First-principles data

Fe4Co3Ni9 (R-3m), Mo substituting for Fe (next to 3 Co and 9 Ni), 8.33% Mo
functional: r2SCAN
density of states within about 0.4 eV of the Fermi energy: 0.604 states/eV per atom
spin polarisation of the electronic states near the Fermi level: -47.27 %
net spin magnetization integrated over the cell: 65.94 μ_B
maximum spin magnetic moment on a single atom: 3.217 μ_B

Y5Ge3 (P63/mcm), Sc_Ge center, 8.33% Sc
functional: r2SCAN
density of states within about 0.4 eV of the Fermi energy: 0.704 states/eV per atom

Co4Ni4Cu5Ru (Pm)
functional: PBEsol
density of states within about 0.4 eV of the Fermi energy: 1.089 states/eV per atom
spin polarisation of the electronic states near the Fermi level: -40.27 %
maximum spin magnetic moment on a single atom: 1.693 μ_B
mixing enthalpy with respect to R3m Co2Ni2Cu3 and R3m Co2Ni2Ru3: 33.81 meV/atom

Ga5Ba6O (R-3c)
functional: r2SCAN
remark: doubtful: the average over energy may be far from the value at the Fermi level itself, and can even change the other way
density of states within about 0.4 eV of the Fermi energy: 0.454 states/eV per atom

TaCo2 (Fd-3m), Na substituting for Co, 1 in 16
functional: SOGGA
density of states within about 0.4 eV of the Fermi energy: 1.347 states/eV per atom
net spin magnetization integrated over the cell: 0.005 μ_B
maximum spin magnetic moment on a single atom: 0.001 μ_B

In2ScS4 (Imma), neutral V_Sc center, 28-atom cell
functional: optB88-vdW
density of states within about 0.4 eV of the Fermi energy: 0.195 states/eV per atom

MgRh2Al (P4/mmm), Cd substituting for Mg, 1 in 8
functional: r2SCAN
density of states within about 0.4 eV of the Fermi energy: 0.295 states/eV per atom

NiAs-type CuSn (P63/mmc), Pd_Sn center, 6.25% Pd
functional: vdW-DF-C09
density of states within about 0.4 eV of the Fermi energy: 0.350 states/eV per atom

Bi2La4AsN2 (C2/m), Sb_Bi center, 1 in 6
functional: r2SCAN
density of states within about 0.4 eV of the Fermi energy: 0.318 states/eV per atom

TiWSiGe3 (C2)
functional: rev-vdW-DF2
density of states within about 0.4 eV of the Fermi energy: 0.390 states/eV per atom

Sn2AuNi2 (P3m1)
functional: r2SCAN
density of states within about 0.4 eV of the Fermi energy: 0.370 states/eV per atom

FeHfP (Pnma), As_P center, 1 in 8
functional: r2SCAN+SOC
density of states within about 0.4 eV of the Fermi energy: 0.624 states/eV per atom

SnTiZr2S8 (P2/m), N_S center (site 2 of 4), 1 in 16
functional: rVV10
density of states within about 0.4 eV of the Fermi energy: 0.302 states/eV per atom

Hf3GeCN (P-3m1), O_N center, 25% O
functional: optPBE-vdW
density of states within about 0.4 eV of the Fermi energy: 0.334 states/eV per atom

Ni3PtSi5 (P3m1)
functional: HSE06
density of states within about 0.4 eV of the Fermi energy: 0.236 states/eV per atom

InPd3 (Pmmn), Zn_In center, 1 in 8
functional: r2SCAN
density of states within about 0.4 eV of the Fermi energy: 0.484 states/eV per atom

FeSn2 (I4/mcm), Nb substituting for Fe, 1 in 8
functional: r2SCAN+rVV10
remark: not the ground state
density of states within about 0.4 eV of the Fermi energy: 0.523 states/eV per atom
spin polarisation of the electronic states near the Fermi level: -20.62 %
net spin magnetization integrated over the cell: 14.64 μ_B
maximum spin magnetic moment on a single atom: 2.569 μ_B

AlLa2Si2 (P4/mbm), neutral V_Al center, 30-atom cell
functional: PBEsol
density of states within about 0.4 eV of the Fermi energy: 0.457 states/eV per atom

rutile-type RuO2
functional: r2SCAN
density of states within about 0.4 eV of the Fermi energy: 0.602 states/eV per atom
Voigt–Reuss–Hill shear modulus: 105.8 GPa
Hill-averaged Young's modulus: 282.5 GPa
stiffness matrix element C11: 325.3 GPa
stiffness matrix element C12: 271.2 GPa
stiffness matrix element C13: 208.9 GPa

Ni2PdRhGe2 (P4mm), neutral V_Ge center (next to 4 Ni, 1 Pd and 4 Rh), 24-atom cell
functional: PBEsol
density of states within about 0.4 eV of the Fermi energy: 0.771 states/eV per atom

Nb5W3 (P4/mmm), neutral W vacancy (site 1 of 2), 32-atom cell
functional: HSE06
density of states within about 0.4 eV of the Fermi energy: 0.754 states/eV per atom

YTi3Pd12 (P4/mmm)
functional: TM
density of states within about 0.4 eV of the Fermi energy: 0.251 states/eV per atom

Rh11CdTa4 (Amm2), close pair
functional: TM
density of states within about 0.4 eV of the Fermi energy: 0.550 states/eV per atom

Sn3Cu4Au (Pmm2)
functional: AM05
density of states within about 0.4 eV of the Fermi energy: 0.409 states/eV per atom

Au7Ni (Fm-3m), Ag_Au center (next to 10 Au and 2 Ni), 1 in 28
functional: HSE06
remark: doubtful
density of states within about 0.4 eV of the Fermi energy: 0.281 states/eV per atom

Cu4Co2Al3Ti (Amm2)
functional: r2SCAN
density of states within about 0.4 eV of the Fermi energy: 0.310 states/eV per atom
spin polarisation of the electronic states near the Fermi level: 15.83 %
maximum spin magnetic moment on a single atom: 0.956 μ_B
mixing enthalpy with respect to I4/mmm Ti2CoCu2 and I4/mmm Al2CoCu2: -53.52 meV/atom

Au3Ag2In (Pmmn), neutral In-on-Ag antisite, 24-atom cell
functional: rMS-RPBEl
density of states within about 0.4 eV of the Fermi energy: 0.292 states/eV per atom

Au6La5Sr (C2/m)
functional: PBEsol
density of states within about 0.4 eV of the Fermi energy: 0.837 states/eV per atom

La2Cu3Ge (Fmmm), neutral La vacancy (next to 8 Cu and 4 Ge), 36-atom cell
functional: PBEsol
density of states within about 0.4 eV of the Fermi energy: 0.683 states/eV per atom

Zn3Pt2Pd2Mn (Pmmm)
functional: HSE06
density of states within about 0.4 eV of the Fermi energy: 0.179 states/eV per atom
spin polarisation of the electronic states near the Fermi level: -5.71 %
Voigt–Reuss–Hill shear modulus: 65.61 GPa
Hill-averaged Young's modulus: 173.0 GPa
maximum spin magnetic moment on a single atom: 4.438 μ_B
mixing enthalpy with respect to Pmmm MnPd4Zn3 and Pmmm MnPt4Zn3: -1.515 meV/atom

Ba2InSe4 (P21/m)
functional: HSE06
density of states within about 0.4 eV of the Fermi energy: 0.049 states/eV per atom

Ta3HfC2 (P63/mmc), neutral H_i center, 48-atom cell
functional: SOGGA
density of states within about 0.4 eV of the Fermi energy: 0.561 states/eV per atom